Computed values

| Formula | Space group | System | Theory | Remark | Result |
|---|---|---|---|---|---|
| clean Pd(111) | - | surface Pd atom (bonded to 9 Pd, and to O of the adsorbate; 0.1 Å above the adsorbate-free surface's top heavy atom; one of 3 alike) beside adsorbed atomic O, adsorbed at an areal density of 0.95/nm² | r2SCAN on r2SCAN+rVV10 geometries | - | ground-state QTAIM charge of Pd 0.23 e; final-state partial charge on Pd from Bader analysis, including the charge of the core hole 0.33 e |
| Mo2N | I41/amd | Pd interstitial migration | DFT-r2SCAN | - | palladium Bader net charge in the minimum-energy state -0.75 e; μ(Pd) in the lowest-energy state 0 μB; ΔV_rel (ground state) 19.7 Å^3; shortest Pd–Mo interatomic distance in the most stable configuration 2.35 angstrom; shortest Pd–N interatomic distance in the most stable configuration 2.80 angstrom |
| amorphous HfO2 with one added Pd atom | - | charge state q = +2, lowest-energy site per supercell, averaged over supercells | DFT-r2SCAN | a learned potential made the glass | Bader effective charge of Pd, positive for electron loss 0.84 e; net magnetic moment (spin) 0.0 μB |
| ZrC | Fm-3m | Pd interstitial migration | DFT-r2SCAN | - | palladium Bader net charge in the minimum-energy state -0.99 e; μ(Pd) in the lowest-energy state 0 μB; ΔV_rel (ground state) 21.3 Å^3; shortest Pd–C interatomic distance in the most stable configuration 2.18 angstrom; shortest Pd–Zr interatomic distance in the most stable configuration 2.57 angstrom |
| WN | Pm-3m | Pd interstitial migration | DFT-r2SCAN | - | palladium Bader net charge in the minimum-energy state 0.33 e; μ(Pd) in the lowest-energy state 0.24 μB; ΔV_rel (ground state) 9.6 Å^3; shortest Pd–N interatomic distance in the most stable configuration 2.09 angstrom |
| Ta | Im-3m | Pd interstitial migration | DFT-r2SCAN | - | Bader atomic charge of palladium in the transition-state configuration -1.50 e; Pd magnetic moment at the saddle point 0 μB; transition-state relaxation volume 24.0 Å^3; shortest Pd-Ta interatomic distance at the saddle point 2.36 angstrom |